Simulation summary

compound	symmetry	case	theory	result
Ba3(BO3)As	P63/mmc	(0001) surface, ending in half a plane of As over Ba, from the bulk band edges	r2SCAN	electron affinity 2.74 eV
eulytine-type Bi₄Ge₃O₁₂(100) slab	-	top layer half a layer of Bi, then O (out of GeO₄), half a layer of O, half a layer of Ge, 2 O, half a layer of O, 2 Bi, GeO₃ (out of GeO₄), half a layer of Bi and 2 O	r2SCAN	occupied surface-state level above the bulk VBM 0.35 eV; offset of the empty surface band minimum below the bulk CBM 0.80 eV; half the trace of the surface stress tensor (tensile positive) -0.1 N/m